Task: estimate the r2SCAN result for GaWCo2 (P4/mmm).
Answer: resistivity times mean free path along worst axis 17.7 ×10⁻¹⁶ Ω m²

Task: estimate the r²SCAN+rVV10 result for ThPo2Cl2 (C2/m).
Answer: formation energy -1.59 eV/atom